Simulation summary

* Cs5CuAs2 (cesium copper arsenide) (space group R-3m): DFT (PBEsol) calculated smallest direct gap 1.139 eV
* ordered Si1.5Sn0.5C (space group P3m1), at p = 4 GPa: DFT (r2SCAN) volume 15 Å³ per atom
* Rh-Ru compound RhRu7 (space group Fm-3m): DFT (PBEsol) (remark: doubtful) density of states within about 0.2 eV of the Fermi level 0.995 states/eV per atom
* MgCu2ZnO4 (magnesium copper zinc oxide) (space group Pmm2): DFT-LDA (remark: doubtful: it includes the strain energy of another functional's geometry) formation energy -1.2 eV per atom